Formula	Case	Method	Remark	Energy relative to the polar Pca21 film [meV per formula unit]
polar orthorhombic (Pca21) Hf0.5Zr0.5O2 with Gd on 12.5% of the cation sites and compensating vacancies on 3.12% of the O sites	clamped to the polar phase's (111) plane at 0% biaxial strain, in its own lowest orientation, one quasi-random Hf14Zr14Gd4O62 cell	r²SCAN+rVV10	not checked against measurements	0.0
In-doped antipolar orthorhombic Pbca HfO2 with 6.25% In on the cation sites and 1.56% charge-compensating O vacancies on the O sites	Hf30In2O63 SQS supercell, one configuration, matched to the polar phase's (111) plane at 0% biaxial strain, own lowest-energy orientation	r²SCAN+rVV10	not checked against measurements	-15.8
tetragonal (P42/nmc) ZrO2 doped with 12.5 at.% Ce (cation basis)	Zr28Ce4O64 SQS supercell, one configuration, matched to the polar phase's (001) plane at +2% biaxial strain, own lowest-energy orientation	r²SCAN+rVV10	this method missed its lab check; the tetragonal cell is distorted, and is tetragonal only on average	-2.7
monoclinic HfO2, space group P21/c, doped with neodymium (6.25% of cation sites) and containing 1.56% compensating oxygen vacancies	Hf30Nd2O63 SQS supercell, one configuration, matched to the polar phase's (001) plane at -2% biaxial strain, own lowest-energy orientation	LDA	not checked against measurements	-14.5